Simulation summary

orthorhombic PdAg<sub>2</sub>Sr (Cmcm, #63) was studied in MACE-MPA-0 (machine-learned potential), where its formation energy per atom equals -0.3 eV/atom.